First-principles data

## organosilicate glass (SiCOH) with 25% of the bridging O atoms replaced by CH2 (Si32C16O48H32 supercell), reaction Si-C + H2 → Si-H + H-C of one molecule with one Si-C bond, pre-reaction complex at one representative 1.86 Å Si–C bond, attacked Si coordinated by 2 O and 2 C, leaving C by 2 H and 2 Si at 107°, 110° and 115° to that bond
r2SCAN+rVV10 results
remark: the glass is a bond-switching model
distance from the attacked Si to the leaving C: 1.86 Å
distance from the attacked Si to the molecule's attacking H: 3.93 Å
distance from the molecule's attacking H to the transferred H: 0.74 Å
distance from the leaving C to the transferred H: 3.71 Å

## one Cd atom on free-standing graphene with a 21.8° tilt boundary of pentagons and heptagons
RPBE on r2SCAN+rVV10 geometries results
remark: not checked against measurements
barrier to pass through the sheet from where it lands: 9.62 eV

## clean tungsten (110) surface, tris(dimethylamino)silane adsorbed on a full inhibitor layer of (dimethylamino)trimethylsilane (bound by SiMe3(NMe2) → SiC5H14N* + ½ H2; 2.0 per nm²), slab cell with a surface area of 1.48 nm²
transition-state theory on rev-vdW-DF2//r2SCAN+rVV10 results
remark: not checked against measurements; with estimated vibrations
log10 of the rate constant of molecular desorption in s⁻¹ (150 °C): 12.8

## AlH(CH3)2 on Al-terminated theta-phase CuAl2(001) with a preadsorbed copper density of 21.9 × 10¹⁴ atoms/cm², lateral cell area: 1.46 nm²
RPBE//rev-vdW-DF2 results
remark: the same calculation in rev-vdW-DF2 missed its lab check on clean surfaces; the surface itself rearranges; the layer rearranges into a lower form than its reference; it may split as it lands; the layer has a lower arrangement that the search missed; the layer is metastable
adsorption energy (negative if bound): -1.49 eV
change in adsorption energy from the clean surface (positive if weaker): -0.52 eV

## a-InGaZnO4 at a low density of 5.24 g/cm³, O atom (bonded to 1 In, 1 Ga and 2 Zn; 1.93 Å from the defect) at an O vacancy (charge +2; the missing O was bonded to 1 Ga and 3 Zn; nearest metals Zn at 1.8 Å, Ga at 2.0 Å, Zn at 2.8 Å, Zn at 2.8 Å and In at 3.5 Å)
r²SCAN results
remark: such values missed their lab check; a learned potential made the glass; includes a lasting rearrangement of the glass
quadrupole coupling C_Q of ¹⁷O: 4.32 MHz
field-gradient asymmetry η: 0.76

## gaseous Mo(PF3)3⁻, doublet, anion of: tris(trifluorophosphine)molybdenum
ωB97X-D3(BJ) results
Mo-P distance (center to ligand): 2.179 Å
smallest P-Mo-P angle: 85 degrees
largest P-Mo-P angle: 92 degrees

## the aqueous oxidation of the Si-Ge bond of Si(GeH3)3-GeH3 (a cluster model of SiGe) by H2O2, 3 further explicit waters, etchant at 1 mol/L, multistep oxidation
ωB97M-V/SMD//B3LYP-D4 results
remark: this method missed its lab check; ωB97M-V's barriers for Ge and SiGe are far above those from measured etch rates
Gibbs energy barrier at 25 °C (largest rise from the reactants or any minimum reached first): 135.3 kJ/mol
log10 of the Eyring rate per bond in s⁻¹ (25 °C, 1 mol/L of etchant): -10.9
log10 of the second-order Eyring rate constant per bond in L mol⁻¹ s⁻¹ (25 °C, dilute limit): -10.9

## HF-adsorbed α-quartz SiO2(0001) (7.0 molecules/nm², initially bare with Si–O–Si termination), A = 1.44 nm² per surface cell
HSE06//r2SCAN+rVV10 results
remark: a rebuilt layer, which a real surface needn't reach
shift of the vacuum level from the unmodified surface (against the potential deep in the slab): -0.35 eV

## OH-terminated amorphous Al2O3 (7.2 OH nm⁻²), reaction MoCl5 → MoCl4* + Cl* at a full inhibitor layer of hexafluoroacetylacetone (enol) (bound by Hhfac + OH* → C5HO2F6* + H2O; 2.7 per nm²), slab cell with a surface area of 1.11 nm²
optB88-vdW//r2SCAN+rVV10 results
remark: not checked against measurements; a product has no bond to the surface, and might desorb; a surface atom is drawn up, over an unknown barrier; one patch of a glass that a learned potential made; other bonds change too; the slab has a lower form
reaction energy (from the separated reactants to the adsorbed products): -0.19 eV

## amorphous multicomponent oxide with In, Ga and Zn cations in a mole ratio of 4:2:3, O atom (bonded to 2 In and 1 Ga at 1.84 to 2.14 Å), defect-free, melt-quenched sample 2
LAK on r2SCAN geometries results
remark: such values missed their lab check; a learned potential made the glass; the sign means little, as η is near 1
quadrupole coupling C_Q of ¹⁷O: -3.24 MHz

## initially bare rutile TiO2(110), after adsorbing 2.6 HF per nm², removal of one surface atom as H2O(g), 1.15 nm² cell
HSE06//r2SCAN+rVV10 results
remark: not checked against measurements; a rebuilt layer, which a real surface needn't reach; an upper bound; sensitive to the slab's thickness
removal energy (at the easiest site found, with any ligands taken from the surface): 0.92 eV

## TiN (100), bare, reaction [CO2]H* + RuO4 → [CO2]ORuO2(OH)* at a full inhibitor layer of HCOOH (bound by HCOOH → CHO2* + ½ H2; 5.6 per nm²), slab cell with a surface area of 1.78 nm²
r2SCAN+rVV10 results
remark: not checked against measurements; its electronic state is in doubt; the adsorbed precursor is ionized, so this holds only at about one per cell
activation barrier (from the adsorbed state): 0.44 eV